| Crystal | Space group | Case | Theory | Remark | Result |
|---|---|---|---|---|---|
| Sc5Pt4Si | P4/mmm | - | DFT-HSE06 | doubtful: it includes the strain energy of another functional's geometry | formation energy -1.21 eV per atom |
| Y2CuAgSe4 | Pm | -1.2% biaxial strain in the (001) plane | DFT-r2SCAN | - | distance from silver to the furthest atom in its first coordination sphere 2.654 Å; lattice strain Δd/d0 of the (001) planes 1.076 % |